Simulation summary

DFT (r2SCAN) predicts that Na3LiFeH6 in R-3m has a magnitude of the Li quadrupole coupling constant of 0.331 MHz, a highest NQR transition frequency for Li of 0.165 MHz, a principal component of the electric field gradient at the iron site of -0.012 ×10²¹ V/m², an iron electric field gradient (EFG) asymmetry parameter of 0.00, a principal component of the electric field gradient at the hydrogen site of 0.71 ×10²¹ V/m² and a hydrogen electric field gradient (EFG) asymmetry parameter of 0.18.
r²SCAN+rVV10 predicts that tetragonal LiTlBr<sub>4</sub> in I-4 has an elastic constant C<sub>11</sub> of 14.5 GPa, an elastic constant C<sub>12</sub> of 9.1 GPa, an elastic constant C<sub>13</sub> of 10.4 GPa, an elastic constant C<sub>33</sub> of 17.6 GPa, an elastic constant C<sub>44</sub> of 8.6 GPa and an elastic constant C<sub>66</sub> of 8.0 GPa.
DFT (r2SCAN) predicts that hexagonal ordered Hf<sub>0.5</sub>Ti<sub>0.5</sub>Sb<sub>0.5</sub>As<sub>0.5</sub> in P-6m2 has a ρλ along the worst axis of 51.2 ×10⁻¹⁶ Ω m².
DFT (r2SCAN) predicts that orthorhombic LaAuZn in Pnma has a magnitude of the Zn quadrupole coupling constant of 19.3 MHz and a highest NQR transition frequency for Zn of 5.80 MHz.
DFT (r2SCAN) gives rhombohedral NaTaN<sub>2</sub> in R-3m an elastic constant C<sub>11</sub> of 448 GPa, an elastic constant C<sub>12</sub> of 87.9 GPa, an elastic constant C<sub>13</sub> of 37.8 GPa, an elastic constant C<sub>33</sub> of 210 GPa, an elastic constant C<sub>44</sub> of 57.7 GPa and an elastic constant C<sub>14</sub> of 1.9 GPa.
r²SCAN+rVV10 gives orthorhombic RbNpCl<sub>2</sub>F<sub>6</sub> in Immm a computed energy band gap of 1.15 eV.
DFT (r2SCAN) gives tetragonal Rh<sub>2</sub>PtZn<sub>3</sub> in P4/mmm a Rh 4d orbital occupancy per atom of 8.7, an occupied Rh 4d band centre relative to E<sub>F</sub> of -1.97 eV, a Pt 5d orbital occupancy per atom of 9.3, an occupied Pt 5d band centre relative to E<sub>F</sub> of -3.29 eV, a Zn 3d orbital occupancy per atom of 10 and an occupied Zn 3d band centre relative to E<sub>F</sub> of -6.90 eV.
r²SCAN+rVV10 gives monoclinic FrLi<sub>3</sub>Te<sub>2</sub> in C2/m a computed energy band gap of 2.88 eV.
DFT (r2SCAN) predicts that monoclinic La<sub>2</sub>CuS<sub>4</sub> in P2<sub>1</sub>/m has a mean La Bader volume of 20.4 Å³, a mean Cu Bader volume of 12.2 Å³ and a mean S Bader volume of 25.3 Å³.
DFT (r2SCAN) predicts that hexagonal TiAu<sub>3</sub>Al<sub>2</sub> in P6<sub>3</sub>/mmc has a principal component of the electric field gradient at the titanium site of -2.14 ×10²¹ V/m², a titanium electric field gradient (EFG) asymmetry parameter of 0.10, a magnitude of the Ti quadrupole coupling constant of 12.8 MHz, a highest NQR transition frequency for Ti of 2.73 MHz, a principal component of the electric field gradient at the aluminum site of 2.33 ×10²¹ V/m² and an aluminum electric field gradient (EFG) asymmetry parameter of 0.04.
DFT (r2SCAN) gives the 193Ir Mössbauer spectrum of orthorhombic LaIrAuAl<sub>5</sub> in Imm2 an Ir isomer shift relative to Ir metal of 1.00 mm/s.
r²SCAN+U+rVV10 predicts that tetragonal CuFeBr<sub>4</sub> in I-4 has an ab-plane effective electron mass of 11 m0.
r²SCAN+rVV10 predicts that monoclinic ZrSbS<sub>4</sub> in C2/m has a real relative permittivity (n² − k²) at 633 nm of 11 and an ε″(633 nm) of 5.7.
DFT (r2SCAN) predicts that tetragonal NiRh<sub>9</sub>Ir<sub>2</sub> in P4/mmm has a fractional change in magnetic moment per fractional change in volume of 3.04 and an incompressibility K of 287 GPa.
DFT (r2SCAN) predicts that monoclinic Y<sub>2</sub>AgGe<sub>2</sub> in C2/m has a plasma frequency ω<sub>p</sub> of 2.55 eV, an rms Fermi velocity ⟨v_F²⟩^(1/2) of 3.48 ×10⁵ m/s, a figure of merit ρ<sub>0λ</sub> of 31.1 ×10⁻¹⁶ Ω m², a ħω_p,min of 2.17 eV, a highest plasma frequency ω<sub>p</sub> in any direction of 3.02 eV and a product of bulk resistivity and mean free path (ρ<sub>0λ</sub>) along the optimal axis of 24.6 ×10⁻¹⁶ Ω m².
DFT (r2SCAN) predicts that cubic Rb<sub>4</sub>Cu<sub>3</sub>HgF<sub>12</sub> in Im-3m has a magnetization M of 0.15 μ_B/atom.